| Formula | Case | Functional | Mean length of its Hf-O bonds to the surface (before the kick) [Å] | Mean length of its S-Hf bonds to the surface (before the kick) [Å] | Hf-S bond length within the group (before the kick) [Å] | Total Bader charge of the group (before the kick) [e] | Bader charge of the kicked Hf (before the kick) [e] | Mean Bader charge of the Hf bonded to it (before the kick) [e] |
|---|---|---|---|---|---|---|---|---|
| S-substituted reconstructed clean monoclinic HfO2(001), with 0.9 S per nm² on O sites | recoil ejection of HfS from the surface, whole HfS group kicked away from the surface along its normal, ligands shared with neighbours included, 5 Hf-O and 2 S-Hf surface bonds, Hf 0.88 Å below the topmost atom, 1.06 nm² slab cell at 0 K | r2SCAN | 2.10 | 2.65 | 2.84 | 1.34 | 2.56 | 2.50 |